{"compound": "monoclinic HfO2", "space_group": "P21/c", "system": "C on O's site next to a vacancy of O, on the O site with 3 Hf neighbours at a mean 2.08 Å and the O site with 3 Hf neighbours at a mean 2.08 Å, net spin 1 μB at charge +3 and 0 μB at charge +2, in a metastable form at charge +2", "method": "HSE06", "remark": "it has rearranged away from the named sites; one charge is never the lowest (negative U); the host also self-traps holes; such values missed their lab check", "PL band width W(0 K) for hole capture by the +2 state [eV]": 0.52}